DFT results

SnSi5 (P2/c, #13)
functional: GGA-PBEsol
B_0: 81 GPa

SrZnSi2O6 (R-3, #148)
functional: MACE-MPA-0 (machine-learned potential)
B_0: 124 GPa

ordered Sn0.125Si0.875 (P-4m2, #115), cell parameters taken from GeSi7
functional: PET-OMAD-S (machine-learned potential)
B_0: 103 GPa

FeRh6Pd (Pmm2, #25)
functional: MACE-MPA-0 (machine-learned potential)
remark: not the ground state
B_0: 223 GPa

Li3NpO4 (Fmmm, #69)
functional: SevenNet-l3i5 (machine-learned potential)
B_0: 87 GPa

WTaCo8Al2 (P3m1)
functional: EAM (force field)
B_0: 157 GPa

Ag2HfSeO6 (Fm-3m, #225)
functional: PET-OMat-S+D3(BJ) (machine-learned potential)
B_0: 182 GPa

Rh7Cd (Fm-3m, #225)
functional: PET-OMat-S (machine-learned potential)
B_0: 209 GPa

ZrGaNi6 (P4/mmm)
functional: MACE-MPA-0 (machine-learned potential)
B_0: 177 GPa

NaHgF3 (R3c)
functional: PET-MAD-S 1.6 (machine-learned potential)
B_0: 42 GPa

V6RhGa (Pm-3)
functional: PET-OMAD-S (machine-learned potential)
B_0: 188 GPa

Ga6Te2Se3S (P3m1, #156)
functional: r2SCAN+D3(BJ)
B_0: 31 GPa

K2SrZn2Se3S (P1, #1), P1 ordering, 44% unlike pairs
functional: SevenNet-0 (machine-learned potential)
B_0: 23 GPa

Au4MnTe4 (I-42m)
functional: GGA-PBEsol
B_0: 60 GPa

Al4BSb5 (I-4m2, #119)
functional: PET-OMAD-S (machine-learned potential)
B_0: 56 GPa

WAlGe (I4mm, #107)
functional: HSE
B_0: 187 GPa

AgInSb (R3m, #160)
functional: PET-OMAD-S (machine-learned potential)
B_0: 57 GPa

NiAg3Al3 (R3m, #160)
functional: PET-OMat-S (machine-learned potential)
B_0: 96 GPa

TiMoSi2C4 (P3m1, #156)
functional: GGA-PBEsol
B_0: 205 GPa

SrAg2SiTe4 (I222, #23)
functional: PET-MAD-S 1.6 (machine-learned potential)
B_0: 32 GPa

BaAg2 (Imma), on the lattice of BaZn2
functional: r²SCAN
B_0: 55 GPa

Li2ZrF6 (P-31m)
functional: GGA-PBEsol
B_0: 60 GPa

CaHfO3 (R-3)
functional: MACE-MPA-0 (machine-learned potential)
B_0: 125 GPa

MnCo2Ni (P4/mmm, #123)
functional: GGA-PBEsol
remark: not the ground state; doubtful
B_0: 278 GPa

Sr5Ga5Sn (P-6m2, #187)
functional: PET-MAD-S 1.6 (machine-learned potential)
B_0: 37 GPa

NbMoInC (P-3m1, #164)
functional: SevenNet-l3i5 (machine-learned potential)
B_0: 162 GPa

LaAuPb (P63mc)
functional: GGA-PBEsol
B_0: 71 GPa

Ti2WB2 (P4/mbm, #127)
functional: PET-MAD-S 1.6 (machine-learned potential)
B_0: 207 GPa

In4CSeS (Imma, #74)
functional: PET-MAD-S 1.6 (machine-learned potential)
B_0: 49 GPa

hcp Ar
functional: HSE06+D3
B_0: 3 GPa
experiment: Ar (fcc, Fm-3m): bulk modulus 2.7 GPa (low temperature)

MgFeIr2 (Fm-3m, #225)
functional: r²SCAN
B_0: 208 GPa

PdLi4 (Immm, #71)
functional: GGA-PBEsol
B_0: 30 GPa